Simulation summary

BaFeRhO6 (P312), at 4.5 gigapascals | r2SCAN (remark: doubtful) | calculated bandgap: 0.41 eV